Within r2SCAN on HSE06 geometries, a pair made of a missing Ga atom and Al at the Ga position in wurtzite GaN (#186) (charge -1, spin 1, about C1 symmetry, nucleus: Ga with 4 N at 1.92 to 1.95 Å, 1.93 Å from the atom with the most spin) (remark: the isotropic part lacks core polarization; in a test radical the isotropic part was over 25% off the all-electron value) is found to have an isotropic ⁶⁹Ga hyperfine coupling a of -48.7 MHz and an axial ⁶⁹Ga hyperfine coupling b (A∥ = a + 2b) of 1.46 MHz.

A pair made of a missing In atom and Al at the Zn position in GaInO4Zn (#10) (Ga and Zn ordered in rows, charge -1, spin 1/2, on the In site with 6 O at a mean 2.19 Å, about Cs symmetry, nucleus: Ga with 5 O at 1.87 to 2.17 Å, 3.7 Å from the atom with the most spin, mean of 2 alike) was studied in PBEsol on HSE06 geometries (remark: the isotropic part lacks core polarization), where its isotropic ⁶⁹Ga hyperfine coupling a equals -8.23 MHz and its axial ⁶⁹Ga hyperfine coupling b (A∥ = a + 2b) equals 0.24 MHz.

Within DD-PBE0 on HSE06 geometries, a missing Ga atom in beta-Ga2O3 (charge -1, spin 1, on the Ga site with 4 O at a mean 1.84 Å, about C2h symmetry, nucleus: Ga with 4 O at 1.82 to 1.88 Å, 3.24 Å from the atom with the most spin, mean of 4 alike) (remark: the isotropic part lacks core polarization) is found to have an isotropic ⁶⁹Ga hyperfine coupling a of -1.51 MHz and an axial ⁶⁹Ga hyperfine coupling b (A∥ = a + 2b) of 0.20 MHz.

Within PBEsol on HSE06 geometries, As on the Ga site in zincblende AsGa (charge +1, spin 1/2, about Td symmetry, nucleus: Ga with 4 As at 2.45 to 2.46 Å, 4.7 Å from the atom with the most spin, mean of 6 alike) (remark: the isotropic part lacks core polarization) is found to have an isotropic ⁶⁹Ga hyperfine coupling a of 3.49 MHz and an axial ⁶⁹Ga hyperfine coupling b (A∥ = a + 2b) of 0.09 MHz.

Within hybrid DFT (HSE06), O on P's site in zinc-blende GaP (F-43m) (charge 0, spin 1/2, about C3v symmetry, nucleus: Ga with 4 P at 2.36 Å, 3.87 Å from the atom with the most spin, mean of 3 alike) (remark: the isotropic part lacks core polarization) is found to have an isotropic ⁶⁹Ga hyperfine coupling a of 114 MHz and an axial ⁶⁹Ga hyperfine coupling b (A∥ = a + 2b) of 5.22 MHz.